Within r²SCAN-D4//ωB97X-D3(BJ), gaseous Pt(C2H4)(CO)2 (name: dicarbonyl(ethylene)platinum) (remark: not checked against measurements) is found to have a vertical ionization energy of 9.24 eV, a first adiabatic ionization energy of 8.52 eV, a vertical electron affinity of 0.41 eV, an adiabatic electron affinity Eea of 0.63 eV and a VDE (anion) of 0.60 eV.